Simulation summary

WC gives a 2D sheet of Hf1 S5 Se1 Sn2 (ε_biax = -2.4% in plane) (remark: doubtful) an ionization energy of 5.87 eV.